## monoclinic ZrO2 in P21/c, interstitial H, in its lowest form at each charge
r2SCAN results
remark: not checked against measurements
transition level above valence band (+1/-1): 3.22 eV
pressure coefficient of the transition level's height above the valence band (+1/-1): 16 meV/GPa
pressure coefficient of the transition level's depth below the conduction band (+1/-1): -16 meV/GPa

## the aqueous oxidation of the Si-Si bond of Si(OH)3-SiH3 (a cluster model of silicon) by HO2⁻, 1 further explicit water, etchant at 1 mol/L, multistep oxidation
r²SCAN-D4/SMD//B3LYP-D4 results
remark: this method missed its lab check; with so few waters the separated reactants lie too high, so the etchant seems too reactive
Gibbs energy of the reactant complex relative to the separated reactants (25 °C): -21.5 kJ/mol
Gibbs energy of the first transition state relative to the separated reactants (Si-O forms, 25 °C): 1.9 kJ/mol
Gibbs energy of the intermediate relative to the separated reactants (adduct, 25 °C): -15.4 kJ/mol
Gibbs energy of the second transition state relative to the separated reactants (Si-O forms, Si-Si breaks, O-O breaks and H transfer, 25 °C): -25.6 kJ/mol
Gibbs energy of the product complex relative to the separated reactants (25 °C): -551.7 kJ/mol